Calculated properties

Crystal	Space group	System	measured	Theory	Remark	Refractive index	Birefringence
scheelite-type strontium molybdate(VI)	I4_1/a	geometry optimized with r2SCAN	refractive index = 1.91 (at 589 nm)	r²SCAN with independent particles and HSE06's gap, at long wavelengths	-	1.98	0.0438
hexagonal lithium iodate	-	r2SCAN-D4 optimized structure	refractive index = 1.86 (single crystal), size of the birefringence = 0.15 (α, single crystal, approximate, no - ne)	r2SCAN	of the electrons alone, at long wavelengths	1.88	0.130
beryllonite (NaBePO4)	P21/c	-	refractive index = 1.558 (beryllonite, at 589 nm, monoclinic mineral), size of the birefringence = 0.009 (beryllonite, single crystal, at 589 nm)	HSE06	of the electrons alone, at long wavelengths	1.54	0.00937
rock salt rubidium fluoride	Fm-3m	-	refractive index = 1.388 (at 2000 nm)	BLYP	of the electrons alone, at long wavelengths	1.42	0.000
CsCl-type caesium iodide	-	-	refractive index = 1.8 (298 K, unactivated)	revPBE+D3	of the electrons alone, at long wavelengths	1.79	0.000
LiMgVO4	Cmcm	-	-	r2SCAN	of the electrons alone, at long wavelengths	1.85	0.0211
zincospiroffite (Zn2Te3O8)	-	-	-	LDA	of the electrons alone, at long wavelengths	2.16	0.263
cubic bismuth orthogermanate	I-43d	-	refractive index = 2.15 (298 K)	r²SCANh	of the electrons alone, at long wavelengths	1.99	0.000